We ran transition-state theory on optB88-vdW//r²SCAN+rVV10 on the reaction O-H* + Ru(EtCp)2 → O-Ru(EtCp)* + EtCpH (Ru(EtCp)2 = bis(ethylcyclopentadienyl)ruthenium) at a full inhibitor layer of hexamethyldisilazane (bound by SiMe3(NHSiMe3) + H* → SiC3H9* + SiC3H11N; 2.8 per nm²), less one molecule per cell, on a-SiO2 with a surface OH coverage of 4.1 per nm² (1.45 nm² cell, gas at 10 Pa) (remark: not checked against measurements; one patch of a glass that a learned potential made; the slab has a lower form; with estimated vibrations) and found that its log10(k_des/s⁻¹) of the gaseous product at 250 °C is 9.2.
When the reaction OH* + toluidine → C7H8N* + H2O (toluidine = p-toluidine) on amorphous HfO2 with 6.7 OH per nm² (1.19 nm² cell, gas at 10 Pa) is calculated with transition-state theory on ωB97M-V//r²SCAN+rVV10 (remark: not checked against measurements; one patch of a glass that a learned potential made), the log10(k_des/s⁻¹) of the gaseous product at 250 °C is 8.9.